Relaxed structures from a DFT study of the reaction H(g) + H* → H2(g) (abstraction by a radical) at a surface N adatom on H-covered AlN(0001)-2×2 with N adatoms

They can include metastable forms and reference structures, such as a clean host or a free molecule. Learned potentials proposed many of the starting structures, and made any amorphous part.

A slab (Al48B3F9H16N51, net moment 1 μB), relaxed in r2SCAN+rVV10 with the first 45 atoms held:
127
Lattice="10.7519 0 0 -5.3759 9.3114 0 0 0 27.5" pbc="T T F"
F 3.006 1.156 6
F 8.248 2.026 6
F -0.502 3.026 6
F -2.37 4.259 6
F 2.872 5.129 6
F 4.874 6.13 6
F 3.006 7.363 6
F -2.504 8.233 6
F -0.502 9.234 6
B 3.584 0 6.457
B -1.792 3.104 6.457
B 3.584 6.208 6.457
H 8.96 0 6.987
H 0.896 1.552 6.987
H 6.272 1.552 6.987
H 3.584 3.104 6.987
H 0.896 4.656 6.987
H 6.272 4.656 6.987
H -1.792 6.208 6.987
H -4.48 7.76 6.987
H 0.896 7.76 6.987
N 3.584 0 7.997
N 8.96 0 7.997
N 0.896 1.552 7.997
N 6.272 1.552 7.997
N -1.792 3.104 7.997
N 3.584 3.104 7.997
N 0.896 4.656 7.997
N 6.272 4.656 7.997
N -1.792 6.208 7.997
N 3.584 6.208 7.997
N -4.48 7.76 7.997
N 0.896 7.76 7.997
Al 1.792 0 8.585
Al 7.168 0 8.585
Al -0.896 1.552 8.585
Al 4.48 1.552 8.585
Al 1.792 3.104 8.585
Al 7.168 3.104 8.585
Al -0.896 4.656 8.585
Al 4.48 4.656 8.585
Al -3.584 6.208 8.585
Al 1.792 6.208 8.585
Al -0.896 7.76 8.585
Al 4.48 7.76 8.585
N 7.172 0.006 10.467
N 9.852 1.545 10.474
N 4.484 1.559 10.463
N 1.796 3.11 10.467
N 7.164 3.097 10.474
N 4.476 4.649 10.474
N -0.892 4.663 10.463
N -3.58 6.214 10.467
N 1.788 6.201 10.474
N -0.9 7.753 10.474
N 4.484 7.766 10.463
N -3.588 9.304 10.474
Al 3.591 0.012 11.084
Al 0.895 1.55 11.066
Al 6.257 1.553 11.103
Al -1.785 3.115 11.084
Al 3.592 3.092 11.103
Al 0.881 4.657 11.103
Al 6.271 4.654 11.066
Al -1.783 6.196 11.103
Al 3.591 6.219 11.084
Al 0.895 7.758 11.066
Al 6.257 7.761 11.103
Al 3.592 9.3 11.103
N 0.897 1.554 12.917
N 6.273 4.658 12.917
N 0.897 7.762 12.917
N 3.598 0.024 12.981
N 6.247 1.551 12.992
N -1.778 3.128 12.981
N 3.596 3.082 12.992
N 0.871 4.655 12.992
N -1.78 6.186 12.992
N 3.598 6.231 12.981
N 6.247 7.759 12.992
N 3.596 9.289 12.992
Al 1.787 0.013 13.542
Al -0.882 1.555 13.542
Al 1.785 3.092 13.549
Al 7.163 3.117 13.542
Al 4.494 4.658 13.542
Al 1.787 6.221 13.542
Al 7.161 6.196 13.548
Al -0.882 7.762 13.542
Al 1.785 9.3 13.548
Al 4.48 1.551 13.713
Al -0.897 4.655 13.713
Al 4.48 7.759 13.713
N 1.776 0.032 15.385
N -0.861 1.554 15.385
N 1.775 3.074 15.39
N 7.152 3.136 15.385
N 4.515 4.658 15.385
N 1.776 6.239 15.385
N 7.151 6.178 15.39
N -0.861 7.762 15.385
N 1.775 9.282 15.39
N 4.481 1.554 15.835
N -0.895 4.657 15.835
N 4.481 7.761 15.835
Al 0.896 1.552 16.019
Al 6.272 4.656 16.018
Al 0.896 7.759 16.018
Al 8.868 0.164 16.148
Al 6.46 1.554 16.148
Al 8.868 2.944 16.148
Al 3.493 3.267 16.148
Al 1.082 4.658 16.148
Al 3.492 6.049 16.147
Al -1.884 6.371 16.148
Al -4.293 7.762 16.148
Al -1.884 9.152 16.148
N 8.066 1.555 17.334
N 2.69 4.659 17.333
N -2.686 7.762 17.334
H 0.893 1.546 17.649
H 6.269 4.65 17.649
H 0.892 7.754 17.649
H 8.066 1.555 18.346
H 2.692 4.662 18.349
H -2.686 7.763 18.346
H 2.919 4.797 20.296
